DFT results

According to Boltzmann equation in PET-MAD, on a structure that the potential relaxed and DFT didn't, CsGaTe2 (C2/c) (temperature: 300) has a MLIP-BTE ratio of four-phonon to total scattering for heat-conducting modes at T = 300 K of 12.8 %, a κ-weighted median phonon MFP (MLIP, BTE, 300 K) of 16.5 nm, an a-axis lattice thermal conductivity at 300 K (BTE, machine-learned potential) of 0.50 W/(m·K), a κL along b at 300 K (BTE, MLIP) of 0.49 W/(m·K) and a c-axis lattice thermal conductivity at 300 K from the Boltzmann transport equation with a machine-learned potential of 0.24 W/(m·K).
According to DFT-r2SCAN, the (103) surface of LuCuZnAs2 (Pnma) has a vacuum work function of 4.11 eV.
At the r2SCAN+U level, Bi2FeGaO6 (Pc) shows a G-modulus of 40 GPa.
According to DFT-HSE06, Ge4SiO4TeSe5 (C2) has a calculated minimum direct band gap of 2.82 eV.